Compound & Case & Theory & Remark & Result \\
\hline
non-crystalline SiO$_{2}$ carrying 4.1 OH per nm² of surface & C atom (in a molecule with no bond to the surface; bonded to 2 H, C and I) of intact adsorbed EtI, adsorbed at a surface density of 0.69 × 10¹⁴ per cm² & PBEsol ΔSCF on r²SCAN+rVV10 geometries & its lab check passed, but had no case like this; one small patch, and a learned potential made the glass; the surface is metastable, as it has a lower form & C 1s XPS binding energy referred to the vacuum level of the surface before adsorption and calibrated to a single measured peak 291.00 eV \\
amorphous HfO2 with 6.7 OH per nm² & C atom (bonded to 2 H, O and C; one of 4 alike) of intact adsorbed Si(OEt)4, coverage 0.84 per nm² & r²SCAN ΔSCF on r²SCAN+rVV10 geometries & its lab check passed, but had no case like this; one small patch, and a learned potential made the glass; a bond of the surface opens & C 1s XPS binding energy referred to the vacuum level of the surface before adsorption and calibrated to a single measured peak 291.13 eV \\
clean Ru(0001) & C atom (in C3H9Si; bonded to 3 H and Si, and to Ru of the surface; one of 2 alike) of reacted SiHMe3 (split into C3H9Si (on Ru) and H (on Ru)), adsorbed at a surface density of 0.99 × 10¹⁴ per cm² & r²SCAN ΔSCF on r²SCAN+rVV10 geometries & its lab check passed, but had no case like this; other products may be lower & E$_{B}$(C 1s) (E$_{F}$ = 0, calibrated to one experimental line) 283.62 eV \\